crystal, space group, case, theory, remark, total boron spin population [electrons], total hydrogen spin population [electrons], total magnesium spin population [electrons], total nitrogen spin population [electrons]
cubic boron nitride, F-43m, "Mg–H complex (Mg_B–H_i), -1 charge state, S = 1/2, near-C3v symmetry", DD-PBE0 on HSE06 geometries, this charge is never the stable one, 0.10, 0.51, 0.02, 0.37